With r²SCAN+D3(BJ), we obtain for C20H16Br2 (space group P-1) (at 3 GPa) a computed smallest valence-to-conduction band gap at the same k-point of 3.253 eV.

With HSE06, we obtain for Sr2Cu2O5 (space group Pbam) (+2.4% uniaxial strain along [100], other dimensions held) (remark: doubtful) a computed smallest valence-to-conduction band gap at the same k-point of 0.781 eV.

Calculations on orthorhombic beryllium silicon nitride (space group Pna2₁) (under biaxial strain of -0.75% in the (001) plane) with HSEsol yield a computed smallest valence-to-conduction band gap at the same k-point of 6.529 eV.

Calculations on CsAsS₃ (space group Immm) with PBEsol+D3(BJ) yield a computed smallest valence-to-conduction band gap at the same k-point of 1.565 eV.